Calculated properties

crystal & space group & case & functional & result \\
\hline
ordered Cd$_{0.2}$Zn$_{0.8}$O & I4/mmm, tetragonal & +1% (001) biaxial strain & HSE & calculated minimum vertical band gap 2.996 eV \\
cristobalite-type PNO & I2$_{1}$2$_{1}$2$_{1}$, orthorhombic & - & HSE & calculated minimum vertical band gap 7.211 eV; reciprocal of the direction-averaged inverse hole effective mass 2.052 mₑ; modulus of rigidity (Hill average) 59.00 GPa; VRH Young's modulus 130.3 GPa; Poisson's ratio (Voigt–Reuss–Hill average) 0.104; polycrystalline longitudinal elastic wave velocity v$_{l}$ 7.077 km/s \\
PbZnSn$_{2}$SeS$_{3}$ & Cm, monoclinic & - & MGGAC & calculated minimum vertical band gap 0.873 eV \\
BaBiLiSSe$_{2}$ & Cmcm, orthorhombic & - & AM05 & calculated minimum vertical band gap 1.621 eV \\
La$_{2}$Y$_{3}$ScS$_{9}$ & P3m1, trigonal & - & HSE & calculated minimum vertical band gap 2.497 eV \\
C$_{4}$H$_{5}$N$_{2}$O$_{3}$P & P2$_{1}$/c, monoclinic & external pressure of 4 GPa & HSE06+D3(BJ) & calculated minimum vertical band gap 3.844 eV \\
Ag2InBiI6 & R3 & on the lattice of K2InBiI6 & LC-ωPBE & calculated minimum vertical band gap 7.272 eV \\
Ga$_{4}$AlPN$_{6}$ & R3, rhombohedral & - & HSE & calculated minimum vertical band gap 2.642 eV; reciprocal of the direction-averaged inverse hole effective mass 1.149 mₑ \\